Within r²SCAN+rVV10, TiH2 (112)/TiN (100) is found to have an ideal work of separation of 2.62 J/m^2, a shortest interfacial contact distance of 2.05 Å and a contact potential of 0.42 eV. Within r²SCAN+rVV10 with HSE06 band edges, a MgAl2C2 (0001)/BaSiO3 (001) heterostructure is found to have a band offset VBM(MgAl2C2) − VBM(BaSiO3) of 4.26 eV and a band offset CBM(MgAl2C2) − CBM(BaSiO3) of 0.32 eV. Ru(0001) on HfO2(−111) (baddeleyite structure) was studied in r²SCAN+rVV10 with HSE06 band edges, where its Schottky barrier to the conduction band equals 2.29 eV. Within r²SCAN with HSE06 band edges, Ge (111) with a ScPd overlayer (remark: this method failed its lab check) is found to have a Schottky barrier to the conduction band of 0.31 eV and a Schottky barrier to the valence band of 0.35 eV. Ta2Co on c-BN(001) was studied in r2SCAN meta-GGA, where its interfacial energy per unit area (γ_int) equals 3.79 J/m^2. Within r²SCAN+rVV10 with HSE06 band edges, the Ir (100)/CdZnTe2 (001) [zincblende (100)] contact (remark: this method failed a lab check: a barrier's change between two metals on one substrate) is found to have a Schottky barrier to the conduction band of 0.93 eV and a Schottky barrier to the valence band of 0.60 eV. CoSi2 (111)/Cu3TaSe4 (110) was studied in r²SCAN+rVV10 (remark: this method failed a lab check: work of separation), where its ideal work of separation equals 0.94 J/m^2. MoP (10-10)/hexagonal CdSe (11-20) was studied in r²SCAN+rVV10, where its shortest interfacial contact distance equals 2.40 Å and its interfacial dipole shift equals 0.74 eV. Within r2SCAN meta-GGA, the interface between CaZr and amorphous SiO2 (remark: a learned potential made the glass) is found to have an effective work function (EWF) of 3.141 eV, a separated-electrode WF of 2.676 eV and an unrelaxed Wad of 3.025 J/m^2. Ni (001)/rock salt-type MgO (001) was studied in r²SCAN+rVV10 (remark: this method failed a lab check: a work of adhesion's change between two substrates), where its ideal work of separation equals 1.06 J/m^2, its work of adhesion (capped at twice the metal surface energy) equals 1.06 J/m^2 and its contact angle θ equals 130 deg. As measured, Ni on MgO has a work of adhesion of 0.788 J/m² (liquid metal, sessile drop). Sb (0001)/zircon-type YPO4 (100) was studied in r²SCAN+rVV10, where its interface spacing equals 2.56 Å. Y2C3 (110)/Co2FeAl (110) was studied in r²SCAN+rVV10, where its ideal work of separation equals 2.65 J/m^2, its shortest interfacial contact distance equals 2.02 Å and its contact potential equals -1.76 eV. Within r2SCAN meta-GGA, V2AlC on AlGaN2(0001) is found to have an interfacial energy per unit area (γ_int) of -0.02 J/m^2. PdIn on Ge(110) was studied in r²SCAN with HSE06 band edges (remark: this method failed its lab check), where its Schottky barrier to the conduction band equals 0.60 eV and its Schottky barrier to the valence band equals 0.05 eV. InAs (110) with a LaIr2 overlayer was studied in r2SCAN meta-GGA, where its interfacial energy per unit area (γ_int) equals 0.22 J/m^2. amorphous Er2Ti2O7 on 4H-SiC was studied in r²SCAN with hybrid band edges (remark: a learned potential made the glass; 4f levels left out), where its valence band offset (VBO, barrier for holes from 4H-SiC into Er2Ti2O7) equals 2.23 eV.